Computed values

## AuRhO2 (R-3m), +5.4% shear strain between [1-100] and [0001]
SCAN0 results
remark: doubtful
theoretical smallest direct gap: 3.437 eV